DFT results

* cadmium zinc sulfide Cd4ZnS5 (#160): hybrid DFT (HSE06) κ_L along a at room temperature (HSE06, BTE) 9.95 W m-1 K-1, lattice thermal conductivity along the b axis at room temperature from the Boltzmann transport equation with HSE06 9.95 W m-1 K-1, HSE06 κ_ph(300 K) along the crystallographic c axis from the Peierls–Boltzmann equation 9.32 W m-1 K-1, mean free path above which phonons carry half of the heat at room temperature (Boltzmann transport, HSE06) 163.8 nm, κ_L,avg (300 K, isotopically pure, BTE, HSE06) 10.09 W m-1 K-1, relative weight of four-phonon processes in the scattering of heat-conducting phonons at room temperature with the HSE06 hybrid functional 23 %